| compound | symmetry | case | method | result | measured |
|---|---|---|---|---|---|
| CuCo₂Hf₂ | P4/mbm | - | PET-OMat-S (machine-learned potential) | lowest optical phonon at the zone centre (negative if imaginary) 52.85 cm⁻¹ | - |
| β-BBO (barium borate) | - | +2% uniaxial strain along [0001] | DFT-PBEsol | lowest optical phonon at the zone centre (negative if imaginary) 46.11 cm⁻¹; mean electronic relative permittivity 2.848; long-wavelength refractive index (mean over directions) 1.688; birefringence (extraordinary less ordinary index) -0.136 | unstrained BaB2O4 (β, R3c): refractive index 1.66 (single crystal), size of the birefringence 0.1127 (at 1064 nm) |